Simulation summary

Q: What does BEEF-vdW give for rhombohedral Cu$_2$SnSb (space group R-3m, no. 166)?
A: The computed energy band gap is 0.0 eV.